DFT results

r²SCAN+D3(BJ) predicts that a neutral H interstitial in Ca6ZrSe8 (Fm-3m) (30-atom cell) (remark: doubtful: the moment doesn't fit the electron count, so bands are partly filled on this k-mesh) has a total magnetization of the cell of 0.556 Bohr magnetons and a highest spin magnetic moment among all atomic sites of 0.161 Bohr magnetons.
DFT-PBEsol predicts that Al replacing Si (Al_Si) (site 4 of 4) in Ti₃Si₄C₇ (R3m) (25% Al doping) (remark: doubtful) has a total magnetization of the cell of 0.089 Bohr magnetons and a highest spin magnetic moment among all atomic sites of 0.043 Bohr magnetons.
DFT (LDA) gives cobalt(II) hexafluoroantimonate (CoSb₂F₁₂) (P1̄) a highest spin magnetic moment among all atomic sites of 2.600 Bohr magnetons.
r²SCAN-L predicts that Mg replacing Sc (Mg_Sc) (11-fold site) in Sc₄Ir₂Au (R3̄m) (1/16 substitution) has a D(E) averaged from about 0.4 eV below to about 0.4 eV above EF of 0.573 states/eV per atom.
r²SCAN+D3(BJ) gives BaPt2Al2 (P4/nmm) a D(E) averaged from about 0.4 eV below to about 0.4 eV above EF of 0.530 states/eV per atom.
DFT (LDA) predicts that Hg replacing Al (Hg_Al) (next to 1 In and 3 Se) in InGa₂AlSe₄ (P3m1) (1/6 substitution) (remark: doubtful) has a total magnetization of the cell of 0.000 Bohr magnetons and a highest spin magnetic moment among all atomic sites of 0.000 Bohr magnetons.
mBEEF predicts that MgCd₃STe₃ (P3m1) has a CBM effective mass of 0.14 m_e.
PET-OMat-S (machine-learned potential) gives neutral Zn on the La site (Zn_La) (12-fold site) in La₃ScZn₄ (P4/mmm) (pure-element reservoirs, 32-atom supercell) a formation energy of 0.58 eV.
PBEsol+DMFT gives Sc substituting for Ga in D019 Fe3Ga (P63/mmc) (1 in 6) a maximum dynamically screened moment of a d shell in the paramagnetic state of 1.718 Bohr magnetons and a maximum instantaneous local moment of a d shell of 2.315 Bohr magnetons.
DFT-HSE06 predicts that Si replacing Al (Si_Al) in CoAl₂ (P4/mmm) (1/16 substitution) has a D(E) averaged from about 0.4 eV below to about 0.4 eV above EF of 0.322 states/eV per atom.
DFT-PBEsol gives CaCu₆Ge₂ (P4/mmm) a V/N of 14.5 A^3/atom.
PBEsol0 gives Pb replacing Cd (Pb_Cd) in CdHgTe₂ (I4̄2d) (1/8 substitution) a total magnetization of the cell of 0.000 Bohr magnetons and a highest spin magnetic moment among all atomic sites of 0.000 Bohr magnetons.
optPBE-vdW predicts that I substituting for S in a sheet of WSTe (1 in 12) (remark: doubtful) has an electron work function of 4.03 eV.
DFT-PBEsol gives ZrCoCu₂ (I4/mmm) a formation enthalpy of -0.18 eV atom⁻¹.
MACE-MPA-0 (machine-learned potential) predicts that neutral C on the Bi site (C_Bi) in MgLa₂CBi (P4/mmm) (pure-element reservoirs, 40-atom supercell) has a formation energy of 4.36 eV.
DFT-HSE06 predicts that Au₅Al₂ (P1̄) has a D(E) averaged from about 0.4 eV below to about 0.4 eV above EF of 0.235 states/eV per atom.
DFT-HSE06 gives C replacing Ge (C_Ge) (site 3 of 12) in Ge₃Si (Pm) (1/24 substitution) a calculated highest occupied to lowest unoccupied eigenvalue gap of 0.184 eV.
PET-OMAD-S (machine-learned potential) predicts that HfRhAl (Pnma) has a V/N of 16.6 A^3/atom.
DFT-HSE06 gives Sb replacing Bi (Sb_Bi) (next to 6 Te) in GeBi₄STe₆ (P3̄m1) (1/12 substitution) (remark: doubtful: it includes the strain energy of another functional's geometry) a ΔE_sub of 0.29 eV.
DFT-HSE06 predicts that the (010) surface of AgCu2AuSn2 (Cmcm) (18.9 Å film) (remark: doubtful) has an electron work function of 4.50 eV.
HISS+SOC predicts that the (100) surface plane of SrZnBiSb (I4/mmm) (4.5 Å thick) has a calculated bandgap energy of 0.70 eV.
HISS predicts that a nanosheet of In₂SeS has an electron affinity of 4.14 eV.
DFT-PBEsol predicts that Ni replacing Cr (Ni_Cr) in CrRh₂Sn (P4/mmm) (1/8 substitution) has a D(E) averaged from about 0.4 eV below to about 0.4 eV above EF of 0.786 states/eV per atom, a spin polarisation of the electronic states near the Fermi level of 51.61 %, a total magnetization of the cell of 23.28 Bohr magnetons and a highest spin magnetic moment among all atomic sites of 3.162 Bohr magnetons.
DFT-HSE06 predicts that the (110) surface plane of Ti₅In₄ (I4/mmm) (14.3 Å thick) has a D(E) averaged from about 0.2 eV below to about 0.2 eV above EF of 0.598 states/eV per atom.
MS-PBEl gives Cr₃Rh₄ (C2/m) (remark: doubtful: it includes the strain energy of another functional's geometry) a formation enthalpy of 0.08 eV atom⁻¹.
DFT-PBEsol gives a neutral O-site vacancy (V_O) (site 2 of 4) in silver(II) sulphate (AgSO₄) (P1̄) (pure-element reservoirs, 36-atom supercell) a formation energy of 1.91 eV.
DFT-PBEsol predicts that a substitutional Bi dopant (Bi_W) in alpha-wolfram (1/32 substitution) has a D(E) averaged from about 0.4 eV below to about 0.4 eV above EF of 0.504 states/eV per atom.
optB88-vdW gives Zr₄N₃ (Cmmm) a D(E) averaged from about 0.4 eV below to about 0.4 eV above EF of 0.411 states/eV per atom.
DFT-r2SCAN predicts that Hf replacing Sc (Hf_Sc) (site 1 of 4) in Sc₉ZrIn₂ (P4/mmm) (1/18 substitution) has a ΔE_sub of 0.01 eV.
DFT (LDA) gives the (110) surface plane of Cs₂NaTiBr₆ (Fm3̄m) (11.5 Å thick) a magnetization M of 0.10 μ_B/atom.
r²SCAN+rVV10 gives Ru replacing Rh (Ru_Rh) in ScHfIrRh (F4̄3m) (1/8 substitution) a D(E) averaged from about 0.4 eV below to about 0.4 eV above EF of 0.578 states/eV per atom.
GAM gives HfZr₂PtTe₈ (P3m1) a D(E) averaged from about 0.4 eV below to about 0.4 eV above EF of 0.284 states/eV per atom.